Computed values

[r²SCAN+rVV10] TiAl(101) on ZrO2(001) (tetragonal zirconia structure) (remark: this method failed a lab check: a work of adhesion's change between two substrates): ideal work of separation (W_sep) = 1.98 J/m^2, work of adhesion (limited to the metal's work of cohesion) = 1.98 J/m^2, θ_c = 92 degrees
[r²SCAN+rVV10] Fd-3m CoCr2O4(111) on P-3m1 PtS2(0001): separation work = 0.30 J/m^2, minimum interfacial distance = 1.50 Å, interface dipole potential step ΔV = -0.31 eV
[r²SCAN with HSE06 band edges] NbB2 on O-terminated diamond(110) (remark: this method failed its lab check): Schottky barrier to the conduction band = 3.39 eV, Schottky barrier to the valence band = 1.91 eV
[r²SCAN+rVV10] HfSiO4(110) deposited on cubic TaN(100) (remark: an idealized interface; this method failed its lab check): inverse interface capacitance 1/C_i (ions relaxed) = -0.4 m²/F, relaxed-ion equivalent oxide thickness change ΔEOT = -0.1 Å
[r²SCAN+rVV10] Fm-3m BaF2(111) on Fm-3m ZrN(100) (remark: an idealized interface; this method failed its lab check): inverse interface capacitance 1/C_i (ions relaxed) = -7.2 m²/F, relaxed-ion equivalent oxide thickness change ΔEOT = -2.5 Å
[r²SCAN with hybrid band edges] a-GaO1.09N0.27/GaN interface (remark: a learned potential made the glass; this method failed a lab check: barrier for electrons): conduction-edge offset (GaO1.09N0.27 relative to GaN) = 0.178 eV
[r²SCAN+rVV10] WSe2(0001) deposited on Na2S(111): separation work = 0.26 J/m^2, minimum interfacial distance = 3.05 Å, interface dipole potential step ΔV = 0.52 eV
[r²SCAN with HSE06 band edges] a-ZrO2 with a Cu3Mg overlayer (remark: a learned potential made the glass; doubtful): Schottky barrier to the valence band = 4.321 eV
[r²SCAN with HSE06 band edges] Y5Sn3/diamond(110) Schottky contact (remark: this method failed its lab check): Schottky barrier to the conduction band = 3.98 eV, Schottky barrier to the valence band = 1.32 eV
[HSE06 with spin–orbit coupling] AlAs0.25Sb0.75/Al0.5625Ga0.4375Sb on GaSb(001): barrier height for electrons going from AlAs0.25Sb0.75 to Al0.5625Ga0.4375Sb = 0.155 eV, barrier height for holes going from AlAs0.25Sb0.75 to Al0.5625Ga0.4375Sb = -0.303 eV, theoretical bandgap of AlAs0.25Sb0.75 = 1.380 eV, theoretical bandgap of Al0.5625Ga0.4375Sb = 1.232 eV
[r²SCAN with HSE06 band edges] Y3Ge5/H-terminated diamond(001) Schottky contact (remark: this method failed its lab check): Schottky barrier to the conduction band = 3.69 eV, Schottky barrier to the valence band = 1.60 eV
[HSE06 hybrid DFT] CuInSe2(110) grown on CuBr(110) (remark: not checked against measurements): barrier height for holes going from CuInSe2 to CuBr = 0.15 eV, barrier height for electrons going from CuBr to CuInSe2 = -1.29 eV